Ra4SrZr5O15 (R-3m, No. 166) by the study of doping limits (r2SCAN, against HSE06's band edges) => E_F − E_V at the p-type doping limit 1.06 eV
Ag3AsS4 (Pmn21, No. 31) by the study of doping limits (r2SCAN+rVV10, against HSE06's band edges) => E_F − E_V at the p-type doping limit 0.27 eV
ordered Cd0.25Zn0.75Te (I-42m, No. 121) by the study of doping limits (r2SCAN, against HSE06's band edges) => E_F − E_V at the p-type doping limit -0.46 eV, n-type doping limit (E_CBM − E_F) 0.139 eV
Cu2TeCl2 (R3, No. 146) by the study of doping limits (r2SCAN+rVV10, against HSE06's band edges) => E_F − E_V at the p-type doping limit 0.07 eV
ZnBeSi2N4 (Pc) by the study of doping limits (r2SCAN, against HSE06's band edges) => E_F − E_V at the p-type doping limit 1.82 eV, n-type doping limit (E_CBM − E_F) 1.87 eV, doping limit (lesser of n-type and p-type) 1.82 eV
Y2Mo3O12 (Pba2, No. 32) by the study of doping limits (r2SCAN, against HSE06's band edges) => E_F − E_V at the p-type doping limit 1.88 eV
NaYSe2 (R-3m, No. 166) by the study of doping limits (r2SCAN+rVV10, against HSE06's band edges) => E_F − E_V at the p-type doping limit 0.24 eV, n-type doping limit (E_CBM − E_F) -0.565 eV
KLaSi(CN2)4 (P21212, No. 18) by the study of doping limits (r2SCAN, against HSE06's band edges) => E_F − E_V at the p-type doping limit 2.65 eV
Ag2CdO4 (I41/a, No. 88) by the study of doping limits (r2SCAN, against HSE06's band edges) => E_F − E_V at the p-type doping limit 0.26 eV, n-type doping limit (E_CBM − E_F) -1.02 eV
ordered Mg0.25Hg0.75S (I-42m, No. 121) by the study of doping limits (r2SCAN+rVV10, against HSE06's band edges) => E_F − E_V at the p-type doping limit 0.36 eV, n-type doping limit (E_CBM − E_F) -0.41 eV, doping limit (lesser of n-type and p-type) -0.41 eV
alpha-Zn3P2 by the study of doping limits (r2SCAN, against HSE06's band edges) => E_F − E_V at the p-type doping limit -0.04 eV, n-type doping limit (E_CBM − E_F) 0.33 eV, doping limit (lesser of n-type and p-type) -0.04 eV
AgZn2InS4 (I-4) by the study of doping limits (r2SCAN, against HSE06's band edges) => E_F − E_V at the p-type doping limit 0.64 eV, n-type doping limit (E_CBM − E_F) 0.208 eV